compound	symmetry	system	method	lowest optical phonon frequency at Γ (imaginary shown as negative) [1/cm]
SrSnS2	R-3m	-	PET-OMat-S (machine-learned potential)	39.46
ordered AgIn₀.₅Al₀.₅Se₂	#82	-	PBEsol	24.94
ScIn₂Al	#123	on the lattice of YIn2Al	PET-OMAD-S (machine-learned potential)	75.04
YPt₂Ga₃	#191	-	PET-MAD-S 1.6 (machine-learned potential)	-63.00